First-principles data

CdGeAs4P2 (No. 187), pressure: 3 GPa
functional: PBEsol
volume change: -3.395 %

WMoTa2S8 (P3m1), at 2 GPa
functional: PBE+D3(BJ)
volume change: -3.346 %